Computed values

1. orthorhombic AuPSn2O6 (Pmm2): GGA-PBE (remark: doubtful: the gap is so narrow that the bands may be inverted) mean electron effective mass 0.68 electron masses
2. rhombohedral LuGaO3 (R3c): GGA-PBE mean electron effective mass 0.35 electron masses
3. monoclinic silver diphosphide (P21/c): GGA-PBEsol (remark: doubtful) mean electron effective mass 0.39 electron masses
4. Mg3SeTe2 (P3m1): mBJ mean electron effective mass 0.28 electron masses
5. monoclinic ordered GeS0.25Se0.75 (Pm): GLLB-SC mean electron effective mass 0.26 electron masses
6. K2TaNbO6 (P4mm), +1.5% uniaxial strain along [100]: optB88-vdW (remark: doubtful) mean electron effective mass 0.41 electron masses
7. Mg5ZnO6 (C2/m), +4.5% shear strain between [001] and [010]: GGA-PBEsol mean electron effective mass 0.33 electron masses
8. MnBiSbTe4, ultrathin sheet: GGA-PBE mean electron effective mass 0.10 electron masses
9. trigonal ordered ZnS0.625Se0.375 (P3m1), +2% (0001) biaxial strain: r²SCAN mean electron effective mass 0.17 electron masses
10. tetragonal barium dioxide (I4/mmm), [001]–[100] shear strain: +1.8%: PBEsol+D3(BJ) mean electron effective mass 0.56 electron masses
11. half-Heusler ScPdSb (F-43m): GGA-PBEsol (remark: doubtful: the gap is so narrow that the bands may be inverted) mean electron effective mass 0.81 electron masses
12. Sb4S4BrI3 (Pm), +0.5% uniaxial strain along [001]: PBE+D3 mean electron effective mass 0.34 electron masses
13. AsTaO4 (Cmmm), at 4.5 GPa: RPBE mean electron effective mass 0.31 electron masses
14. hexagonal yttrium orthoscandate (P63/mmc), +3% (0001) biaxial strain: GGA-PBE mean electron effective mass 0.99 electron masses
15. cubic ordered Al0.25Ga0.75P (P-43m), -2.4% (001) biaxial strain: GGA-PBEsol mean electron effective mass 0.31 electron masses
16. tetragonal NaCa2Nb3O10 (P4/mmm): PW91 mean electron effective mass 0.46 electron masses
17. monoclinic ordered Sc0.25In0.75N (Cm), +2.4% (001) biaxial strain, out-of-plane dimension fixed: GGA-PBE mean electron effective mass 0.11 electron masses
18. CaHfO2S (P4/mmm): GGA-PBEsol mean electron effective mass 0.42 electron masses
19. hexagonal AlB5N6 (P-62m), uniaxial ε_[1-100] = +3%, ε⊥ = 0: GFN1-xTB (tight binding) (remark: doubtful) mean electron effective mass 1.28 electron masses
20. anti-PbCl2-type caesium sulphide: mBJ mean electron effective mass 0.66 electron masses
21. anatase (titanium(IV) oxide): SCAN mean electron effective mass 0.62 electron masses [experiment: electron mass = 1 m_e (anatase, approximate)]
22. trigonal Be3ZnS2Se2 (P3m1): DFT-LDA mean electron effective mass 0.27 electron masses
23. monoclinic TiGeSi4N8 (Pm): GFN1-xTB (tight binding) (remark: doubtful) mean electron effective mass 4.32 electron masses
24. trigonal ordered ZnS0.25Se0.5Te0.25 (P3m1): revPBE mean electron effective mass 0.12 electron masses